Calculated properties

r2SCAN+rVV10 predicts that (Ba, Mo)-codoped t-HfO2 (P42/nmc) with dopants on 3.12% and 3.12% of cation sites, respectively (stress-free, Hf30BaMoO64 SQS supercell, one configuration) (remark: not checked against measurements) has a calculated band gap (counting any defect levels) of 2.56 eV. HSE06 on r2SCAN+rVV10 geometries gives BeO (wurtzite), Mg content 16.7% of cation sites (stress-free, Be40Mg8O48 SQS supercell, one configuration) (remark: this method missed its lab check) a calculated band gap (counting any defect levels) of 8.17 eV. HSE06 on r2SCAN+rVV10 geometries gives tetragonal (P42/nmc) HfO2 with Y on 6.25% of the cation sites and Nb on 6.25% of the cation sites (clamped to the polar phase's (001) plane at 0% biaxial strain, in its own lowest orientation, one quasi-random Hf28Y2Nb2O64 cell) (remark: not checked against measurements) a calculated band gap (counting any defect levels) of 4.91 eV. HSE06 on r2SCAN+rVV10 geometries gives BaTiO3 in the perovskite structure with 1 In and 1 F substituting for Ti and O, respectively, per 8 f.u. (minimum-energy configuration among those examined, symmetry P1, at zero applied stress) (remark: not checked against measurements) a calculated band gap of 3.85 eV.